Simulation summary

crystal	symmetry	theory	average volume per atom [Å^3/atom]
MnNiP	P4/nmm	r²SCAN	12.5